r2SCAN+U predicts that Cr4LaO12Y3 (Pm) has an energy above the convex hull of 13 meV/atom and a density ρ of 5.97 g/cm³.
r2SCAN gives LaRh2PdB (P4/mmm) an unscreened plasma energy of the conduction electrons of 2.79 eV, a lowest unscreened intraband plasma energy over electric-field directions of 2.35 eV, a position of the lowest plasmon resonance of 13.14 eV, a percentage of solar radiation absorbed by an opaque slab of 49 %, a fraction of daylight transmitted by a 10-nm-thick film of 17 % and a width of the energy range where the principal components of Re ε differ in sign of 0.00 eV.